According to GGA-PBE, Cs₆CdZnBr₁₀ (cesium cadmium zinc bromide) (I-42m) (+3% equibiaxial strain in (001), other strain components zero) has an elastic strain energy of 3.443 meV per atom and a direction-averaged in-plane stress σip (positive for tension) of 0.462 GPa.
According to GGA-PBE, Mg1 S1 Se1 Zn1 (P3m1) (+2% biaxial strain parallel to (0001)) has an elastic strain energy of 5.324 meV per atom and a direction-averaged in-plane stress σip (positive for tension) of 1.855 GPa.
According to PET-MAD-S 1.6 (machine-learned potential), Ba₂Ta₂O₇ (barium tantalum oxide) (Imma) (+1.5% biaxial strain parallel to (010)) has an elastic strain energy of 4.796 meV per atom and a direction-averaged in-plane stress σip (positive for tension) of 3.399 GPa.
At the PET-MAD-S 1.6 (machine-learned potential) level, a free-standing 2D crystal of indium monoselenide (InSe) (under an in-plane biaxial strain of +2%) shows an elastic strain energy of 5.765 meV per atom and a mean normal membrane stress (tension positive) of 1.256 N/m.
According to rigid-ion Morse (force field), nickel oxide (NiO) (R-3m) (+5.4% shear deformation between [1-100] and [0001]) has an elastic strain energy of 9.413 meV per atom and a shear stress of 5.995 GPa.
According to PET-OMAD-S (machine-learned potential), NbW₂Mo₂Si₁₀ (niobium tungsten molybdenum silicide) (Fmmm) (+0.8% biaxial strain parallel to (100)) has an elastic strain energy of 2.685 meV per atom and a direction-averaged in-plane stress σip (positive for tension) of 3.857 GPa.
According to GGA-PBEsol, a free-standing 2D crystal of Hf3 S1 Se7 Ti1 (under an in-plane biaxial strain of +1%) has an elastic strain energy of 1.975 meV per atom and a mean normal membrane stress (tension positive) of 0.833 N/m.
According to BKS (force field), silica (SiO₂) (Fd-3m) (-2% biaxial strain parallel to (110)) has an elastic strain energy of 11.47 meV per atom and a direction-averaged in-plane stress σip (positive for tension) of -5.423 GPa.
At the GGA-PBEsol level, Y3CdAlS7 (P63) (-0.75% biaxial strain in the (0001) plane) shows an elastic strain energy of 0.794 meV per atom and a direction-averaged in-plane stress σip (positive for tension) of -0.734 GPa.
According to PET-OMat-S (machine-learned potential), C2 Fe1 Li1 O6 (R32) (under uniaxial strain of -0.75% in the [0001] direction) has an elastic strain energy of 0.208 meV per atom and a uniaxial stress (tension positive) of -0.896 GPa.
At the PET-OMat-S (machine-learned potential) level, GdTiGe (gadolinium titanium germanide) (I4/mmm) (-3% biaxial strain parallel to (001)) shows an elastic strain energy of 15.99 meV per atom and a direction-averaged in-plane stress σip (positive for tension) of -4.024 GPa.
According to GFN1-xTB (tight binding), Al7 As6 P1 (Imm2) (-1% biaxial strain parallel to (001)) has an elastic strain energy of 1.152 meV per atom and a direction-averaged in-plane stress σip (positive for tension) of -0.860 GPa.
At the PET-OMat-S (machine-learned potential) level, In₂GaAlN₄ (indium gallium aluminum nitride) (Pm) (under uniaxial strain of +1% in the [010] direction) shows an elastic strain energy of 0.886 meV per atom and a uniaxial stress (tension positive) of 2.048 GPa.
According to PET-MAD-S 1.6 (machine-learned potential), calcite-type gallium borate (R-3c) (+3% equibiaxial strain in (10-10), other strain components zero) has an elastic strain energy of 20.11 meV per atom and a direction-averaged in-plane stress σip (positive for tension) of 11.44 GPa.
At the PET-MAD-S 1.6 (machine-learned potential) level, Nb₂W₃ intermetallic (Fmmm) (-3% biaxial strain parallel to (001)) shows an elastic strain energy of 33.37 meV per atom and a direction-averaged in-plane stress σip (positive for tension) of -11.39 GPa.
At the GGA-PBEsol level, disilicon dinitride oxide (Si₂N₂O) (Cmc2₁) (ε = +2% along [001], all other strain components zero) shows an elastic strain energy of 4.417 meV per atom and a uniaxial stress (tension positive) of 6.166 GPa.